rhombohedral In$_2$YRbCl$_6$ (space group R3) | DFT (PBEsol) | static dielectric constant κ: 11.8
rhombohedral YCsSeTe (space group R3m) | DFT (r2SCAN) (remark: doubtful) | directional harmonic mean hole mass ⟨1/m$_h$*⟩⁻¹: 0.494 m₀
orthorhombic VZrHf$_2$N$_4$ (space group Pmmm), on the lattice of Hf2ZrTiN4 | TM | density of states within about 0.2 eV of the Fermi energy: 0.385 states/eV per atom | spin polarization near E$_F$: 13.63 % | largest atomic spin magnetic moment: 1.610 Bohr magnetons
orthorhombic Zn$_3$PdIr$_2$ (space group Cmmm) | PET-OMAD-S (machine-learned potential) | lowest zone-center optical phonon frequency (negative if imaginary): 51.29 cm-1